Simulation summary

Formula  Symmetry  Case  Method  Remark  Result
IGZO  #10  oxygen–silicon complex (O_i–Si_Ga), Ga and Zn ordered in rows, charge 0, spin 1/2, about C1 symmetry, nucleus: O with 2 Ga at 1.86 to 2.10 Å and 2 Zn at 1.93 to 2.01 Å, 4.61 Å from the atom with the most spin  PBEsol on HSE06 geometries  this charge is never the stable one  isotropic ¹⁷O hyperfine coupling a -8.18 MHz; axial ¹⁷O hyperfine coupling b (A∥ = a + 2b) -5.32 MHz; quadrupole coupling eQVzz/h of ¹⁷O -1.85 MHz; net spin on the atom (in its Voronoi cell) 0.031 electrons
α-quartz silica  -  chromium substituting for silicon (CrSi), charge -1, spin 3/2, about C2 symmetry, nucleus: Si with 4 O at 1.57 to 1.63 Å, 3.2 Å from the atom with the most spin, mean of 2 alike  HSE06  the isotropic part lacks core polarization  principal ²⁹Si hyperfine value (smallest in size) -7.60 MHz; principal ²⁹Si hyperfine value (middle in size) -8.14 MHz; principal ²⁹Si hyperfine value (largest in size) -10.1 MHz